cubic TaW(110) surface in Fd-3m, t_film = 6.8 Å; r2SCAN+SOC; density of states within about 0.2 eV of the Fermi level: 0.866 states/eV per atom
Sc3SeS2 in Immm, (100) surface, 7.4 Å film; hybrid DFT (HSE06); density of states within about 0.2 eV of the Fermi level: 0.402 states/eV per atom